When a Ga atom (bonded to 5 O; to 4 O without the defect; 3.93 Å from the defect) at interstitial H (charge -1; as a hydroxyl; nearest metals Zn at 2.4 Å, In at 2.6 Å, In at 2.6 Å, Zn at 2.8 Å and In at 3.2 Å) in InGaZnO4 in the amorphous state is calculated with HSE06 on r2SCAN geometries (remark: such values missed their lab check; a learned potential made the glass; it may ionize in a larger cell; metals trap two of the electrons, and in HSE06 such forms are almost never as stable as charge +1; includes a lasting rearrangement of the glass; the sign means little, as η is near 1), the NQCC C_Q for Ga-71 is -17.9 MHz.

We ran rev-vdW-DF2 on pseudomorphic Fe on bare TiN(111), ending in Ti (remark: the same calculation in r2SCAN+rVV10 missed its lab check on wetting; the slab's magnetism may be an artefact) and found that its film growth energy per atom for monolayer 3, referenced to the relaxed bulk metal is 0.56 eV.

We ran r2SCAN on r2SCAN+rVV10 geometries on a freestanding (110)-oriented tetragonal ZrO2 (P42/nmc) thin film with a thickness of 6 cation layers (indexed on a 3.6 × 3.6 × 5.2 Å cell, with 1 H2O taken up on each face per 26 Å² cell) (remark: the same calculation in r2SCAN+rVV10 missed its lab check; it may have no barrier to the lower form; only metastable) and found that its surface energy per unit area (mean of both faces, relative to the crystal and free H2O at 0 K) is 0.79 J/m2 and its energy of adsorption on the initially bare film, per H2O (negative when energetically favoured) is -1.795 eV.

When the reaction SiH* → H* + Si* on Co/Si-terminated CoSi(100) is calculated with harmonic transition-state theory on rev-vdW-DF2 (remark: this method missed its lab check on barriers), the log10(kf/s⁻¹) at 200 °C is 12.9, the log10(kf/s⁻¹) at 300 °C is 12.9, the log10(kf/s⁻¹) at 400 °C is 13.0 and the common logarithm of the rate constant of the back reaction in s⁻¹ per site, at 300 °C and unit coverages is 12.9.

We ran r2SCAN-D4//ωB97X-D3(BJ) on the gas-phase dissociative ionization e⁻ + InMeF → InF + CH3⁺ + 2 e⁻ (remark: not checked against measurements) and found that its 0 K thermochemical threshold energy is 10.65 eV.

When the reaction Mo(MeCp)(CO)2(NO) → Mo(MeCp)(CO)(NO)* + CO (Mo(MeCp)(CO)2(NO) = dicarbonyl(methylcyclopentadienyl)(nitrosyl)molybdenum) on a-SiO2 (4.1 OH/nm²) (1.45 nm² cell) is calculated with ωB97M-V//r2SCAN+rVV10 (remark: not checked against measurements; one patch of a glass that a learned potential made; the slab has a lower form), the final-state energy with products adsorbed, relative to reactants at infinite separation is 0.09 eV, the energy of the separated products relative to the separated reactants is 0.22 eV and the gaseous product desorption energy is 0.14 eV.

When Ag2Na (Fd-3m, #227) (r2SCAN structure) is calculated with r2SCAN + SOC, the ⟨vF⟩ is 10.4 ×10⁵ m/s.

When the reaction OH* + BuPO3H2 → O2P(OH)Bu* + H2O (BuPO3H2 = butylphosphonic acid) on a-TiO2 (4.1 OH/nm²) (1.46 nm² cell) is calculated with ωB97M-V//r2SCAN+rVV10 (remark: not checked against measurements; one patch of a glass that a learned potential made; other bonds change too; the path is probably at a poor site), the final-state energy with products adsorbed, relative to reactants at infinite separation is -1.69 eV, the energy of the separated products relative to the separated reactants is -1.49 eV and the gaseous product desorption energy is 0.21 eV.